{"formula": "dissociative electron capture by gaseous GaF(OH)2 to give Ga(OH)2 + F⁻", "xc": "B2GP-PLYP-D3(BJ)//ωB97X-D3(BJ)", "remark": "not checked against measurements", "thermodynamic threshold (T = 0 K) [eV]": 2.00}
{"formula": "amorphous In-Ga-Zn oxide (In:Ga:Zn = 5:1:6)", "case": "Zn atom (bonded to 4 O; 3.39 Å from the defect) at an O vacancy holding one H (charge +1; as H on metal; the missing O was bonded to 3 In; nearest metals In at 2.1 Å, In at 2.3 Å, In at 2.6 Å, In at 2.9 Å and In at 3.3 Å)", "xc": "r2SCAN", "remark": "such values missed their lab check; a learned potential made the glass", "QCC C_Q for Zn-67 [MHz]": 24.9, "EFG asymmetry parameter η": 0.29}
{"formula": "wurtzite GaN", "sg": "P63mc", "case": "S on N's site, charge +1, no free-carrier scattering, 1e20 defects/cm³, 300 K, relaxation-time approximation", "xc": "PBEsol (partly with r2SCAN force constants) + T-matrix and Boltzmann transport", "remark": "the same calculation in r2SCAN missed its lab check on dopants that give free carriers; the defect's scattering is probably a little low", "ν at 50% cumulative κL [THz]": 2.3, "phonon MFP Λ at κ_cum/κL = 50% [nm]": 710}
{"formula": "wurtzite aluminum nitride", "case": "oxygen–vacancy defect pair (O_{N}–V_{N}), charge -2, atom: Al with 2 N at 2.09 to 2.11 Å, 3 Al at 2.53 to 2.54 Å and 1 O at 2.59 Å, 1.3 Å from the defect", "xc": "HSE06 ΔSCF on r2SCAN geometries", "remark": "such values missed their lab check, which had only other elements", "Al 2p core-level binding energy shift from the defect-free crystal [eV]": -2.52}